DFT results

Crystal & Space group & Theory & Result \\
\hline
orthorhombic YRh$_{2}$Pt$_{3}$ & Cmmm, no. 65 & r2SCAN meta-GGA & states at Fermi level with spin-orbit coupling 0.67 per eV per atom; cohesive energy with spin-orbit coupling 5.62 eV/atom \\
ScTaNb4 & P-1 & r2SCAN meta-GGA & states at Fermi level with spin-orbit coupling 1.19 per eV per atom; cohesive energy with spin-orbit coupling 6.06 eV/atom \\
cubic Ta$_{2}$NbW & Fm$\bar{3}$m, no. 225 & r2SCAN meta-GGA & states at Fermi level with spin-orbit coupling 1.05 per eV per atom; cohesive energy with spin-orbit coupling 7.29 eV/atom \\
orthorhombic MgPdSn$_{2}$ & Cmcm, no. 63 & r2SCAN meta-GGA & states at Fermi level with spin-orbit coupling 0.33 per eV per atom \\
tetragonal CeOsSi$_{3}$ & I4mm, no. 107 & r2SCAN meta-GGA & states at Fermi level with spin-orbit coupling 0.57 per eV per atom \\
monoclinic K$_{2}$MgU$_{2}$Te$_{6}$ & C2/m, no. 12 & r2SCAN+rVV10 & states at Fermi level with spin-orbit coupling 0.20 per eV per atom \\
cubic VWMn$_{4}$ & F$\bar{4}$3m, no. 216 & r2SCAN meta-GGA & states at Fermi level with spin-orbit coupling 1.01 per eV per atom; cohesive energy with spin-orbit coupling 4.05 eV/atom \\
monoclinic MnPtSe$_{4}$ & C2/m, no. 12 & r2SCAN+rVV10 & states at Fermi level with spin-orbit coupling 0.13 per eV per atom \\
cubic FeRuIrAl & F$\bar{4}$3m, no. 216 & r2SCAN meta-GGA & states at Fermi level with spin-orbit coupling 0.43 per eV per atom; cohesive energy with spin-orbit coupling 5.72 eV/atom \\
AuTi₃N & Cmcm & r2SCAN meta-GGA & states at Fermi level with spin-orbit coupling 0.70 per eV per atom \\
orthorhombic AgPdPt$_{2}$O$_{6}$ & Cmmm, no. 65 & r2SCAN meta-GGA & states at Fermi level with spin-orbit coupling 0.26 per eV per atom \\
cubic BiCu$_{3}$Mn$_{4}$O$_{12}$ & Im$\bar{3}$, no. 204 & r2SCAN+U & states at Fermi level with spin-orbit coupling 0.14 per eV per atom \\
hexagonal CaZnSn & P6$_{3}$/mmc, no. 194 & r2SCAN meta-GGA & states at Fermi level with spin-orbit coupling 0.10 per eV per atom \\
rhombohedral LaAg$_{8}$Te$_{6}$ & R$\bar{3}$, no. 148 & r2SCAN+rVV10 & states at Fermi level with spin-orbit coupling 0.30 per eV per atom \\
orthorhombic YPtAg & Cmcm, no. 63 & r2SCAN meta-GGA & states at Fermi level with spin-orbit coupling 0.37 per eV per atom \\
hexagonal BaPt$_{6}$Ga$_{4}$ & P$\bar{6}$m2, no. 187 & r2SCAN meta-GGA & states at Fermi level with spin-orbit coupling 0.43 per eV per atom \\
La2Pt4CuGe3 & P-4m2 & r2SCAN meta-GGA & states at Fermi level with spin-orbit coupling 0.44 per eV per atom \\
Ta2RhAu & I4/mmm & r2SCAN meta-GGA & states at Fermi level with spin-orbit coupling 0.59 per eV per atom \\
hexagonal Sc$_{2}$CPo & P6$_{3}$/mmc, no. 194 & r2SCAN meta-GGA & states at Fermi level with spin-orbit coupling 0.42 per eV per atom \\
orthorhombic RhPtZnIn & Pmmm, no. 47 & r2SCAN meta-GGA & states at Fermi level with spin-orbit coupling 0.25 per eV per atom \\
Hf3V8In & R3m & r2SCAN meta-GGA & states at Fermi level with spin-orbit coupling 0.94 per eV per atom \\
trigonal copper gallium telluride & P3m1, no. 156 & r2SCAN+rVV10 & states at Fermi level with spin-orbit coupling 0.18 per eV per atom \\
VAgAu6 & P4/mmm & r2SCAN meta-GGA & states at Fermi level with spin-orbit coupling 0.64 per eV per atom \\
tetragonal PtCu$_{6}$Au & P4/mmm, no. 123 & r2SCAN meta-GGA & states at Fermi level with spin-orbit coupling 0.23 per eV per atom \\